Simulation summary

Q: What does PET-MAD-S 1.6 (machine-learned potential) give for BiScNa2Se2S2 [P2/m, #10]?
A: The formation energy from the elements is -1.39 eV atom⁻¹.

Task: estimate the r²SCAN+D3(BJ) result for As10Te3 [R-3m, #166].
Answer: computed band-gap energy 0.00 eV

Q: What does PBEsol give for ZrHf2SiO8 [Cmm2, #35] (same cell size and shape as Hf2TiSiO8)?
A: The electron effective mass m* is 0.76 m_0.

Task: estimate the PBEsol result for PdSrAs2O6 [R3m, #160].
Answer: S-wave velocity of the polycrystalline material 2.292 km s⁻¹ and Debye temperature from elastic constants 301.4 K

Task: estimate the GFN1-xTB (tight binding) result for Pt7Ta [Fm-3m, #225].
Answer: Voigt–Reuss–Hill shear modulus 30.43 GPa, aggregate Young's modulus Y (VRH) 86.94 GPa, elastic modulus C11 237.1 GPa, elastic modulus C12 186.2 GPa, elastic modulus C44 34.32 GPa and νH 0.429

Q: What does HSE06 give for AuRbF6 [R-3, #148] (-0.5% isotropic strain within the (0001) plane)?
A: The atomic volume is 16.9 Å3/atom.

Task: estimate the HISS result for Zn2Au2LaMg [C2/m, #12].
Answer: density of states within about 0.2 eV of the Fermi energy 0.489 states/eV per atom

Task: estimate the PBEsol result for Gd3S2F4 [I4/mmm].
Answer: total magnetic moment per atom 2.26 μB per atom

Task: estimate the PBEsol result for Mg3PdGa2Al3 [P-62m].
Answer: atomic volume 17.7 Å3/atom

Task: estimate the SCAN result for Mg8SeTe7 [Pmm2, #25] (uniaxial strain ε = +4.5% along [010]).
Answer: direction-averaged hole mass mh (harmonic mean) 0.476 m_0, E_strain 7.364 meV/atom and uniaxial stress σ (positive in tension) 1.610 GPa

Task: estimate the r²SCAN result for InAgSr [P-62m, #189].
Answer: atomic volume 27.2 Å3/atom

Task: estimate the MS1 result for MnScO3 [P21/c, #14] (remark: not the ground state).
Answer: total magnetic moment per atom 0.80 μB per atom

Task: estimate the r²SCAN result for Tl2Te5 [C2/m].
Answer: average Te-site bond length (first coordination sphere) 2.959 Å

Task: estimate the HSE06 result for CuPtW [I4mm, #107].
Answer: computed band-gap energy 0.00 eV

Task: estimate the r²SCAN result for Mo2CaSrO8 [I-4, #82].
Answer: electron effective mass m* 2.75 m_0

Task: estimate the r²SCAN result for La4GeSi3 [Pmm2, #25] (+1.5% isotropic strain within the (001) plane).
Answer: cell length a 4.085 Å, lattice constant b 4.680 Å, lattice parameter c 11.20 Å, mass density 5.526 g/cm3, mean distance to the closest neighbouring atom 2.895 Å and shortest La–X distance (X in the first shell) 3.193 Å

Task: estimate the rev-vdW-DF2 result for NiCoCl6 [P-31m, #162].
Answer: atomic volume 21.2 Å3/atom

Q: What does MS1 give for Fe2P2O7 (ferrous pyrophosphate) [P21/c, #14] (remark: doubtful: it includes the strain energy of another functional's geometry)?
A: The formation energy from the elements is -1.97 eV atom⁻¹.

Q: What does GAM give for ZnCu2SiO4 [C2/m, #12]?
A: The atomic volume is 11.1 Å3/atom.

Q: What does TASK give for Cs2CAs2 [I4/mmm, #139]?
A: The computed min. direct gap is 2.638 eV.

Q: What does PET-OMat-S (machine-learned potential) give for LiPdPt2Sc4 [R-3m, #166]?
A: The elastic modulus C44 is 27.72 GPa, the νH is 0.347, the longitudinal acoustic velocity (polycrystalline average) is 4.346 km s⁻¹, the S-wave velocity of the polycrystalline material is 2.103 km s⁻¹ and the Debye temperature from elastic constants is 267.9 K.

Q: What does PBEsol give for Lu2TaNbO8 [P2]?
A: The average of the 8 shortest interatomic distances from the Lu site is 2.317 Å.

Q: What does r²SCAN+D3(BJ) give for VS2 (vanadium disulfide) [Fmm2, #42]?
A: The total magnetic moment per atom is 0.33 μB per atom.

Task: estimate the r²SCAN result for Al2Fe3Si [P-3m1, #164].
Answer: total magnetic moment per atom 0.18 μB per atom

Q: What does MACE-MPA-0 (machine-learned potential) give for Pb3Si2C3 [Fmm2, #42] (remark: doubtful: it relaxed to a cell whose proportions differ from the given one's by over 8%)?
A: The atomic volume is 20.5 Å3/atom.

Q: What does WC give for La2S2Te [I4/mmm, #139]?
A: The computed band-gap energy is 1.09 eV.

Task: estimate the DD-RSH-CAM result for C5H7N3O3 [P21/c] (at 4 GPa).
Answer: computed min. direct gap 4.692 eV

Q: What does PBEsol give for Ti6ScInN2 [P4/mmm]?
A: The power reflection coefficient at 589 nm is 48.87 %, the refractive index at a wavelength of 589 nm is 3.550, the refractive index at a wavelength of 193 nm is 1.462 and the Im(ñ) at 193 nm is 2.317.

Task: estimate the MACE-MPA-0 (machine-learned potential) result for SrGe3Te4 [Pm, #6].
Answer: bulk modulus B0 29 GPa

Task: estimate the HSE06 result for MoPt2S6 [C2/m, #12].
Answer: total magnetic moment per atom 0.22 μB per atom

Q: What does PBEsol give for Ni9Pd2Co [P4/mmm, #123]?
A: The cell length a is 3.550 Å, the lattice parameter c is 10.61 Å, the mass density is 9.936 g/cm3 and the mean distance to the closest neighbouring atom is 2.472 Å.

Task: estimate the PBEsol result for AlPd6Mg [P4/mmm, #123] (remark: without LO-TO splitting).
Answer: highest optical phonon frequency at Γ 267 cm-1